Calculated properties

## bixbyite Y₂O₃, Al-on-Y substitution next to an Al-on-Y substitution, charge -1, spin 1/2, on the Y site with 6 O at a mean 2.28 Å and the Y site with 6 O at a mean 2.28 Å, about C1 symmetry, nucleus: Y with 6 O at 2.21 to 2.41 Å, with the most spin
HSE06 hybrid DFT results
remark: hardly checked against measurements for such a metal; the orbital term is left out, and may be large; the isotropic part lacks core polarization
⁸⁹Y principal hyperfine coupling constant (smallest in magnitude): -43.2 MHz
⁸⁹Y hyperfine A-tensor eigenvalue of second-largest magnitude: -44.7 MHz
largest-magnitude principal component of A(⁸⁹Y): -56.3 MHz